formula	case	method	remark	estimated kinetic energy remaining in the outward motion of Cl once free of the surface, given a recoil of 5.969 eV [eV]
HCl-modified a-InGaZnO4 (3.4 HCl per nm² added to the bare surface)	recoil ejection of Cl from the surface, kick along the outward normal to the Cl atom, which has 1 Cl-In bond to the surface and lies 0.01 Å below the highest atom, 1.16 nm² cell at 0 K	r2SCAN molecular dynamics	not checked against measurements; a learned potential made the glass	1.40